DFT results

compound, space group, case, functional, remark, result
(100) lead metastannate surface, C2/m, 12.6 Å thick, WC, -, electron affinity 4.2 eV
In6As5Sb, P-1, "neutral In-on-As antisite (site 2 of 3), 24-atom cell, from the pure elements", r²SCAN, doubtful: it includes the strain energy of another functional's geometry, formation energy 0.6 eV
ScInAl, P-6m2, "(11-20) surface, 11.6 Å film", r²SCAN, -, calculated band gap 0.0 eV
Rb2TiCl4Br2, I4/mmm, -, r²SCAN, -, volume 30 Å³ per atom